orthorhombic C2H6Cl5TaS (Cmc21) by DSH => computed smallest direct gap 5.124 eV
trigonal Ba3 Cr1 O9 Ta2 (P-3m1), uniaxial ε_[0001] = +2%, ε⊥ = 0 by PBEsol+DMFT => computed electronic band gap 0.00 eV
trigonal F6 Ge1 Ir1 (P-3) by MS-B86bl (remark: doubtful: it includes the strain energy of another functional's geometry) => energy relative to the ordered R-3 structure -104.0 meV atom⁻¹
triclinic C10H14O4Pt (P-1), biaxially strained by +1% in the (001) plane by optB88-vdW (remark: doubtful) => harmonic mean of the directional hole effective masses 2.480 m_e